delafossite CuAlO2 in R-3m, Cd-for-Al substitution, 1-in-7 replacement
functional: PBEsol
energy of substitution: 6.40 eV

(11-20) CoCu surface in P-6m2, 7.5 Å thick layer
functional: PBE
density of states within about 0.2 eV of the Fermi energy: 1.070 states/eV per atom
DOS spin polarization near E_F: -67.18 %
maximum spin magnetic moment on a single atom: 1.866 Bohr magnetons